Computed values

Formula  Symmetry  System  Theory  Result
Si  P42/ncm  -  r²SCAN  formation energy 0.06 eV per atom
AlCo₃Si₅  Imm2  -  r²SCAN  shear modulus 61 GPa; Young's modulus 165 GPa
Hg₂K₄PoSe  I4₁/amd  -  r2SCAN+rVV10  density 5.34 g/cm³; energy above competing phases 15 meV/atom; cohesive energy 2.17 eV/atom
Al₁₇P₁₈H₃ (33-1)  Cm  -  r²SCAN  surface energy 0.89 J/m²
Bi₆Al₂Mn₇  C2/m  -  r²SCAN  density 8.52 g/cm³; energy above competing phases 131 meV/atom; cohesive energy 2.88 eV/atom; states at Fermi level 0.42 per eV per atom
Mn2InN  P63/mmc  neutral In vacancy  r²SCAN  change of the net moment by a vacancy 0.54 μB
YCo4B2C  Cmmm  -  r²SCAN  shear modulus 77 GPa; Young's modulus 201 GPa
Pd₃CuCsSe₄  P3m1  -  a fit to the RPA's screening (on r2SCAN's bands)  inverse range of the screening 1.13 Å⁻¹